Computed values

rev-vdW-DF2//r2SCAN+rVV10 run on β-Si3N4(0001) with 6.0 NH2 and 6.0 NH per nm², after replacing 6.0 NH2 per nm² by F, reaction NH2(surface) + 1/2 F2(g) → F(surface) + 1/2 N2(g) + H2(g), 1.50 nm² surface cell (remark: not checked against measurements) finished: mean reaction energy (from zero up to this coverage) = -2.79 eV
r2SCAN-D4//ωB97X-D3(BJ) run on the gas-phase dissociative ionization e⁻ + C2F3Br → C2F3⁺ + Br + 2 e⁻, parent molecule: bromotrifluoroethylene (remark: a ground state's spin is unsure) finished: thermochemical threshold energy at 0 K = 13.11 eV